Calculations on SnCd$_2$Th (P4/mmm) with r2SCAN yield a principal component of the electric field gradient at the tin site of 28.3 ×10²¹ V/m² and a η of the EFG at Sn of 0.00.